Relaxed structures from a DFT study of Cu on Ge's site at the perfect screw dislocation in Ge (Fd-3m)

They can include metastable forms and reference structures, such as a clean host or a free molecule. Learned potentials proposed many of the starting structures, and made any amorphous part.

The defect in the dipole's cell (CuGe575, charge -1), relaxed in r2SCAN:
576
Lattice="21.2816 -19.7002 2.0054 20.7081 19.7002 -2.014 0 0 16.0607" pbc="T T T"
Ge 30.175 10.251 -1.013
Ge 27.841 9.478 -0.787
Ge 13.867 6.909 -0.655
Ge 13.871 9.368 -0.72
Ge 25.519 6.215 -0.586
Ge 16.189 10.211 -0.583
Ge 23.178 10.283 -0.574
Ge 25.49 13.589 -0.613
Ge 18.555 6.141 -0.488
Ge 20.87 6.985 -0.481
Ge 20.858 9.445 -0.527
Ge 16.186 12.672 -0.549
Ge 23.169 12.746 -0.52
Ge 18.502 13.511 -0.475
Ge 18.588 3.683 -0.339
Ge 18.477 15.97 -0.339
Ge 20.784 16.823 -0.318
Ge 20.717 19.279 -0.06
Ge 27.857 -0.324 0.036
Ge 16.448 0.383 -0.026
Ge 23.335 0.447 -0.028
Ge 40.811 0.407 -0.001
Ge 14.19 -0.471 0.054
Ge 5.838 0.474 0.085
Ge 30.107 0.566 0.205
Ge 25.77 -3.632 0.443
Ge 14.117 -2.935 0.378
Ge 5.715 2.924 0.375
Ge 36.067 3.623 0.386
Ge 33.752 2.751 0.502
Ge 28.08 -2.759 0.611
Ge 8.047 3.677 0.632
Ge 11.828 -6.294 0.745
Ge 11.838 -3.874 0.669
Ge 8.046 6.157 0.738
Ge 30.449 -6.935 0.902
Ge 31.358 6.974 0.864
Ge 31.364 9.433 0.943
Ge 30.458 -9.411 0.968
Ge 10.357 9.431 1.019
Ge 9.475 -6.989 1.078
Ge 10.36 6.962 1.096
Ge 32.773 -6.151 1.234
Ge 29.009 6.279 1.194
Ge 12.695 10.204 1.24
Ge 32.765 -3.672 1.343
Ge 28.997 3.865 1.266
Ge 26.679 10.284 1.275
Ge 26.676 12.754 1.34
Ge 7.066 -2.774 1.437
Ge 12.753 2.803 1.409
Ge 15.051 6.111 1.401
Ge 24.36 7.006 1.449
Ge 17.362 9.406 1.442
Ge 24.352 9.466 1.417
Ge 15.011 13.49 1.446
Ge 26.698 2.98 1.53
Ge 22.042 6.169 1.534
Ge 17.371 6.946 1.493
Ge 19.68 10.246 1.481
Ge 19.669 12.704 1.526
Ge 21.984 13.546 1.513
Ge 4.751 -3.642 1.559
Ge 35.102 -2.931 1.588
Ge 15.071 3.649 1.554
Ge 10.755 -0.565 1.676
Ge 19.763 2.86 1.705
Ge 22.07 3.71 1.678
Ge 21.951 16.004 1.659
Ge 34.975 -0.482 1.868
Ge 17.541 -0.45 2.041
Ge 24.499 -0.347 2.049
Ge 2.291 0.441 1.985
Ge 12.971 0.373 1.968
Ge 19.842 0.406 1.991
Ge 37.295 0.378 1.977
Ge 26.775 0.586 2.028
Ge 6.975 -0.338 2.115
Ge 20.039 -16.837 2.27
Ge 22.345 -15.98 2.295
Ge 22.281 -3.666 2.33
Ge 17.598 -2.907 2.286
Ge 37.252 2.827 2.344
Ge 22.322 -13.52 2.434
Ge 19.97 -6.985 2.448
Ge 15.291 -3.752 2.388
Ge 24.6 -2.804 2.402
Ge 4.544 3.745 2.388
Ge 17.656 -12.761 2.473
Ge 24.636 -12.676 2.515
Ge 17.652 -10.297 2.528
Ge 19.972 -9.449 2.488
Ge 15.303 -6.209 2.525
Ge 22.288 -6.131 2.466
Ge 15.334 -13.608 2.56
Ge 24.637 -10.213 2.553
Ge 26.961 -6.9 2.642
Ge 10.627 -2.892 2.615
Ge 32.514 3.598 2.632
Ge 12.988 -9.494 2.73
Ge 26.952 -9.362 2.699
Ge 12.992 -7.044 2.74
Ge 29.283 -6.065 2.847
Ge 29.263 -3.566 2.794
Ge 29.969 0.456 2.779
Ge 9.2 3.011 2.766
Ge 32.532 6.077 2.788
Ge 9.104 0.6 3.049
Ge 30.175 10.26 3.009
Ge 33.976 -7.042 3.239
Ge 8.301 -6.133 3.158
Ge 30.166 2.879 3.153
Ge 11.548 6.121 3.175
Ge 8.316 -3.657 3.281
Ge 11.552 3.649 3.318
Ge 27.847 7.008 3.268
Ge 13.863 9.404 3.301
Ge 27.845 9.47 3.261
Ge 31.613 -2.873 3.373
Ge 13.873 6.938 3.366
Ge 16.189 10.219 3.433
Ge 23.173 10.275 3.44
Ge 25.485 13.575 3.389
Ge 18.546 6.133 3.525
Ge 25.524 6.193 3.458
Ge 20.863 6.977 3.53
Ge 20.854 9.436 3.486
Ge 16.18 12.678 3.465
Ge 23.166 12.735 3.492
Ge 18.496 13.519 3.542
Ge 36.28 -3.751 3.589
Ge 3.546 -2.837 3.628
Ge 16.263 2.821 3.622
Ge 25.55 3.733 3.576
Ge 38.588 -2.908 3.69
Ge 23.239 2.891 3.707
Ge 18.576 3.673 3.671
Ge 18.471 15.98 3.68
Ge 20.777 16.828 3.703
Cu 27.974 -0.355 3.852
Ge 38.53 -0.45 3.929
Ge 3.38 -0.392 3.982
Ge 21.005 -0.417 4.025
Ge 16.309 0.374 3.994
Ge 23.289 0.434 4.002
Ge 33.945 0.365 4.003
Ge 40.833 0.403 3.984
Ge 20.695 19.283 3.982
Ge 13.99 -0.487 4.103
Ge 5.638 0.462 4.066
Ge 23.521 -16.805 4.274
Ge 18.859 -16.024 4.312
Ge 18.768 -3.729 4.31
Ge 21.074 -2.873 4.293
Ge 31.701 -0.53 4.261
Ge 18.79 -6.188 4.446
Ge 14.113 -2.936 4.392
Ge 5.713 2.926 4.392
Ge 36.056 3.643 4.415
Ge 18.834 -13.562 4.458
Ge 25.808 -13.497 4.524
Ge 21.152 -12.712 4.452
Ge 21.148 -10.248 4.498
Ge 23.468 -9.398 4.544
Ge 16.475 -7.031 4.52
Ge 23.472 -6.93 4.499
Ge 25.838 -3.586 4.473
Ge 33.736 2.794 4.549
Ge 14.153 -12.802 4.617
Ge 16.475 -9.493 4.552
Ge 25.795 -6.068 4.606
Ge 11.781 -3.688 4.645
Ge 28.129 -12.679 4.701
Ge 14.159 -10.342 4.687
Ge 28.13 -10.22 4.719
Ge 11.782 -6.168 4.747
Ge 28.139 -2.608 4.72
Ge 7.991 3.864 4.688
Ge 8.001 6.285 4.769
Ge 30.462 -6.97 4.906
Ge 31.346 6.924 4.863
Ge 31.351 9.397 4.949
Ge 30.458 -9.433 4.973
Ge 10.363 9.437 5.035
Ge 9.467 -6.972 5.105
Ge 10.356 6.975 5.106
Ge 32.819 -6.286 5.234
Ge 29.034 6.097 5.212
Ge 32.828 -3.866 5.307
Ge 29.03 3.601 5.284
Ge 12.694 10.215 5.286
Ge 26.661 10.308 5.288
Ge 7.076 -2.817 5.418
Ge 15.049 6.095 5.414
Ge 24.345 9.468 5.434
Ge 26.659 12.766 5.36
Ge 12.763 2.764 5.456
Ge 26.716 2.789 5.549
Ge 22.033 6.17 5.549
Ge 17.369 6.939 5.509
Ge 24.348 7.007 5.465
Ge 17.362 9.402 5.455
Ge 19.682 10.244 5.494
Ge 19.673 12.705 5.537
Ge 15.015 13.489 5.471
Ge 21.991 13.549 5.525
Ge 4.758 -3.663 5.559
Ge 35.107 -2.938 5.6
Ge 15.08 3.627 5.573
Ge 9.073 0.553 5.691
Ge 19.752 2.861 5.716
Ge 22.059 3.711 5.686
Ge 21.963 16.011 5.67
Ge 26.771 0.276 5.771
Ge 35.173 -0.475 5.915
Ge 17.536 -0.454 6.007
Ge 6.857 -0.387 5.979
Ge 19.819 0.405 5.977
Ge 37.434 0.376 6
Ge 24.447 -0.404 6.051
Ge 12.854 0.328 6.132
Ge 2.288 0.439 6.052
Ge 20.044 -16.842 6.278
Ge 22.35 -15.991 6.305
Ge 22.239 -3.698 6.339
Ge 17.588 -2.91 6.291
Ge 37.269 2.82 6.348
Ge 22.326 -13.53 6.447
Ge 15.283 -3.761 6.405
Ge 24.543 -2.852 6.388
Ge 4.54 3.744 6.401
Ge 17.654 -12.756 6.491
Ge 24.641 -12.686 6.529
Ge 17.648 -10.297 6.545
Ge 19.965 -9.455 6.505
Ge 19.956 -6.998 6.465
Ge 15.298 -6.221 6.532
Ge 22.27 -6.153 6.479
Ge 15.335 -13.598 6.588
Ge 24.634 -10.226 6.566
Ge 26.956 -6.945 6.648
Ge 9.202 2.878 6.633
Ge 12.973 -9.507 6.713
Ge 26.959 -9.411 6.705
Ge 12.977 -7.044 6.703
Ge 29.288 -3.696 6.726
Ge 32.495 3.625 6.688
Ge 10.628 -3.02 6.778
Ge 32.518 6.1 6.814
Ge 29.286 -6.153 6.861
Ge 31.696 -0.616 6.913
Ge 30.171 10.239 7.014
Ge 10.726 -0.611 7.064
Ge 8.279 -6.129 7.183
Ge 31.626 -3.027 7.238
Ge 11.528 6.114 7.185
Ge 27.837 7 7.221
Ge 27.839 9.457 7.239
Ge 33.975 -7.029 7.303
Ge 8.277 -3.659 7.33
Ge 30.179 2.853 7.336
Ge 11.512 3.64 7.303
Ge 13.871 9.365 7.31
Ge 25.53 6.151 7.439
Ge 13.867 6.907 7.376
Ge 16.188 10.209 7.448
Ge 25.489 13.589 7.416
Ge 18.552 6.141 7.543
Ge 20.867 6.984 7.549
Ge 20.856 9.444 7.504
Ge 23.176 10.284 7.456
Ge 16.187 12.67 7.48
Ge 23.168 12.747 7.511
Ge 36.279 -3.754 7.601
Ge 3.568 -2.84 7.633
Ge 16.28 2.828 7.649
Ge 25.55 3.675 7.558
Ge 18.502 13.511 7.556
Ge 38.584 -2.908 7.717
Ge 23.225 2.883 7.711
Ge 18.585 3.683 7.691
Ge 18.478 15.969 7.691
Ge 20.784 16.825 7.713
Ge 33.829 0.317 7.863
Ge 38.532 -0.454 7.994
Ge 3.521 -0.39 8.004
Ge 20.956 -0.424 8.031
Ge 27.801 -0.413 7.984
Ge 16.447 0.381 8.004
Ge 23.245 0.431 7.994
Ge 40.813 0.407 8.027
Ge 20.72 19.281 7.968
Ge 14.189 -0.472 8.085
Ge 5.839 0.474 8.114
Ge 23.514 -16.803 8.3
Ge 18.866 -16.021 8.322
Ge 18.753 -3.727 8.325
Ge 21.057 -2.878 8.304
Ge 30.025 0.53 8.278
Ge 14.115 -2.937 8.408
Ge 5.714 2.924 8.405
Ge 36.065 3.621 8.418
Ge 18.837 -13.564 8.469
Ge 25.809 -13.497 8.549
Ge 21.151 -12.719 8.462
Ge 21.142 -10.261 8.51
Ge 16.463 -7.032 8.537
Ge 23.452 -6.959 8.51
Ge 18.778 -6.187 8.461
Ge 25.752 -3.66 8.457
Ge 33.75 2.753 8.535
Ge 14.142 -12.781 8.636
Ge 16.469 -9.492 8.568
Ge 23.459 -9.417 8.558
Ge 25.771 -6.12 8.611
Ge 28.078 -2.82 8.619
Ge 14.143 -10.312 8.701
Ge 11.836 -3.878 8.698
Ge 8.047 3.674 8.663
Ge 28.123 -12.661 8.769
Ge 28.127 -10.207 8.767
Ge 11.825 -6.3 8.775
Ge 8.046 6.155 8.77
Ge 30.468 -6.981 8.929
Ge 31.347 6.962 8.893
Ge 30.466 -9.443 9
Ge 31.357 9.424 8.972
Ge 9.472 -6.997 9.107
Ge 10.361 6.955 9.132
Ge 10.36 9.422 9.057
Ge 28.994 6.263 9.223
Ge 32.782 -6.169 9.263
Ge 28.983 3.841 9.29
Ge 12.698 10.197 9.272
Ge 26.679 10.28 9.298
Ge 32.784 -3.69 9.359
Ge 12.753 2.803 9.442
Ge 15.05 6.11 9.433
Ge 24.354 9.456 9.436
Ge 26.676 12.751 9.367
Ge 7.066 -2.774 9.467
Ge 17.37 6.946 9.524
Ge 24.364 6.989 9.462
Ge 17.361 9.406 9.473
Ge 19.679 10.246 9.512
Ge 15.014 13.486 9.477
Ge 21.982 13.55 9.543
Ge 4.751 -3.641 9.589
Ge 35.112 -2.935 9.617
Ge 26.704 2.901 9.594
Ge 15.071 3.648 9.586
Ge 22.041 6.166 9.562
Ge 19.668 12.705 9.557
Ge 10.757 -0.566 9.708
Ge 19.759 2.857 9.734
Ge 22.066 3.707 9.705
Ge 21.95 16.007 9.69
Ge 34.986 -0.484 9.889
Ge 26.63 0.438 9.933
Ge 24.368 -0.4 10.046
Ge 2.293 0.442 10.015
Ge 12.973 0.374 10.001
Ge 19.826 0.403 10.031
Ge 37.305 0.375 10.003
Ge 17.53 -0.453 10.079
Ge 6.975 -0.338 10.146
Ge 20.038 -16.838 10.298
Ge 22.344 -15.981 10.325
Ge 22.236 -3.696 10.348
Ge 17.593 -2.91 10.319
Ge 15.286 -3.755 10.419
Ge 24.543 -2.846 10.396
Ge 37.255 2.825 10.373
Ge 4.544 3.745 10.419
Ge 22.32 -13.523 10.464
Ge 17.653 -12.766 10.502
Ge 24.635 -12.681 10.545
Ge 19.964 -9.459 10.517
Ge 19.955 -6.999 10.476
Ge 22.269 -6.154 10.49
Ge 15.331 -13.61 10.59
Ge 17.646 -10.304 10.558
Ge 24.634 -10.22 10.582
Ge 15.299 -6.213 10.556
Ge 10.628 -2.894 10.645
Ge 26.951 -9.374 10.727
Ge 26.956 -6.917 10.667
Ge 32.543 3.635 10.671
Ge 12.983 -9.5 10.761
Ge 12.987 -7.049 10.77
Ge 29.307 -3.65 10.752
Ge 9.2 3.01 10.797
Ge 32.543 6.105 10.82
Ge 29.295 -6.123 10.865
Ge 30.089 0.58 10.927
Ge 30.176 10.263 11.038
Ge 9.105 0.599 11.081
Ge 8.301 -6.135 11.186
Ge 30.192 2.991 11.212
Ge 11.547 6.12 11.211
Ge 33.982 -7.05 11.27
Ge 8.317 -3.658 11.31
Ge 27.844 7.017 11.294
Ge 13.863 9.403 11.335
Ge 27.844 9.477 11.287
Ge 31.628 -2.901 11.384
Ge 11.552 3.648 11.353
Ge 13.872 6.937 11.399
Ge 25.487 13.575 11.416
Ge 25.523 6.195 11.475
Ge 20.855 9.436 11.515
Ge 16.189 10.219 11.465
Ge 23.175 10.275 11.46
Ge 16.18 12.678 11.499
Ge 23.167 12.736 11.516
Ge 36.284 -3.755 11.62
Ge 25.541 3.736 11.597
Ge 18.547 6.133 11.555
Ge 20.864 6.977 11.56
Ge 18.496 13.519 11.573
Ge 38.591 -2.91 11.721
Ge 3.546 -2.836 11.658
Ge 16.264 2.82 11.653
Ge 23.234 2.893 11.736
Ge 18.576 3.673 11.702
Ge 18.47 15.98 11.712
Ge 20.777 16.828 11.735
Ge 27.966 -0.341 11.897
Ge 38.538 -0.451 11.956
Ge 3.38 -0.391 12.013
Ge 16.31 0.374 12.034
Ge 23.286 0.44 12.04
Ge 33.973 0.372 12.021
Ge 40.839 0.404 12.014
Ge 20.695 19.283 12.015
Ge 13.991 -0.487 12.139
Ge 21.004 -0.418 12.065
Ge 5.638 0.463 12.097
Ge 23.521 -16.804 12.304
Ge 18.86 -16.026 12.342
Ge 18.767 -3.728 12.343
Ge 21.073 -2.874 12.325
Ge 31.759 -0.574 12.293
Ge 14.115 -2.936 12.425
Ge 5.712 2.926 12.423
Ge 36.067 3.646 12.446
Ge 18.833 -13.565 12.488
Ge 21.149 -12.716 12.482
Ge 21.142 -10.255 12.528
Ge 23.456 -6.947 12.525
Ge 18.791 -6.187 12.478
Ge 25.746 -3.631 12.475
Ge 25.807 -13.497 12.555
Ge 14.163 -12.789 12.647
Ge 16.479 -9.488 12.582
Ge 23.461 -9.41 12.574
Ge 16.477 -7.028 12.551
Ge 25.776 -6.1 12.628
Ge 28.064 -2.769 12.6
Ge 33.749 2.801 12.583
Ge 28.128 -12.679 12.733
Ge 14.164 -10.333 12.718
Ge 11.782 -3.688 12.677
Ge 7.991 3.865 12.719
Ge 28.129 -10.221 12.752
Ge 11.783 -6.167 12.778
Ge 8.001 6.286 12.801
Ge 30.463 -6.973 12.945
Ge 31.358 6.951 12.899
Ge 30.457 -9.435 13.01
Ge 31.358 9.417 12.981
Ge 9.468 -6.97 13.135
Ge 10.354 6.981 13.14
Ge 10.359 9.445 13.073
Ge 29.04 6.153 13.249
Ge 32.823 -6.293 13.264
Ge 32.829 -3.874 13.339
Ge 29.043 3.678 13.34
Ge 12.692 10.219 13.319
Ge 26.662 10.313 13.317
Ge 7.077 -2.817 13.447
Ge 15.05 6.095 13.445
Ge 26.66 12.769 13.389
Ge 12.764 2.763 13.488
Ge 17.371 6.94 13.54
Ge 24.347 7.022 13.483
Ge 17.363 9.402 13.486
Ge 24.343 9.478 13.455
Ge 19.684 10.244 13.524
Ge 15.013 13.491 13.503
Ge 4.758 -3.664 13.588
Ge 35.11 -2.938 13.627
Ge 26.71 2.922 13.609
Ge 15.08 3.627 13.605
Ge 22.035 6.174 13.578
Ge 19.674 12.705 13.567
Ge 21.993 13.547 13.554
Ge 9.072 0.554 13.722
Ge 19.755 2.861 13.746
Ge 22.06 3.715 13.718
Ge 21.964 16.009 13.699
Ge 35.19 -0.474 13.939
Ge 26.838 0.48 13.934
Ge 17.549 -0.452 14.046
Ge 6.857 -0.387 14.009
Ge 19.837 0.408 14.022
Ge 37.447 0.378 14.026
Ge 24.521 -0.377 14.052
Ge 2.288 0.439 14.084
Ge 12.852 0.328 14.165
Ge 20.046 -16.841 14.309
Ge 22.352 -15.99 14.336
Ge 17.597 -2.906 14.327
Ge 15.29 -3.756 14.439
Ge 22.258 -3.678 14.37
Ge 24.57 -2.823 14.431
Ge 37.277 2.822 14.38
Ge 4.54 3.747 14.432
Ge 22.327 -13.529 14.478
Ge 17.659 -12.752 14.521
Ge 19.971 -9.447 14.536
Ge 19.966 -6.987 14.496
Ge 22.282 -6.139 14.51
Ge 15.341 -13.593 14.618
Ge 24.642 -12.683 14.56
Ge 17.654 -10.291 14.575
Ge 24.634 -10.223 14.598
Ge 15.305 -6.215 14.564
Ge 12.98 -9.495 14.745
Ge 26.959 -9.404 14.736
Ge 12.982 -7.034 14.734
Ge 26.951 -6.936 14.678
Ge 9.201 2.878 14.664
Ge 32.51 3.643 14.715
Ge 29.261 -3.632 14.753
Ge 10.628 -3.019 14.809
Ge 32.53 6.116 14.845
Ge 29.272 -6.108 14.875
Ge 31.731 -0.614 14.912
Ge 10.724 -0.61 15.096
Ge 8.28 -6.127 15.213
Ge 11.528 6.115 15.214
Ge 33.972 -7.024 15.34
Ge 31.624 -3.015 15.259
Ge 11.512 3.641 15.333
Ge 27.84 7.029 15.264
Ge 8.277 -3.657 15.36
Ge 30.197 2.892 15.362
Ge 36.274 -3.751 15.635
Ge 25.527 3.77 15.595
Ge 38.58 -2.907 15.748
Ge 3.569 -2.841 15.663
Ge 16.282 2.829 15.679
Ge 23.234 2.898 15.743
Ge 33.848 0.319 15.884
Ge 38.529 -0.453 16.028
Ge 3.521 -0.391 16.035
Ge 21.018 -0.409 16.067
Ge 23.515 -16.802 16.331
Ge 21.087 -2.863 16.345
Ge 18.872 -16.018 16.353
Ge 18.774 -3.715 16.358
Ge 18.841 -13.56 16.501
Ge 21.155 -12.713 16.493
Ge 21.148 -10.253 16.542
Ge 23.462 -6.944 16.544
Ge 18.791 -6.176 16.493
Ge 25.81 -13.493 16.58
Ge 16.478 -9.482 16.599
Ge 23.464 -9.405 16.589
Ge 16.474 -7.022 16.569
Ge 25.781 -6.099 16.644
Ge 14.152 -12.77 16.666
Ge 14.151 -10.302 16.731
Ge 28.123 -12.654 16.8
Ge 28.126 -10.198 16.798
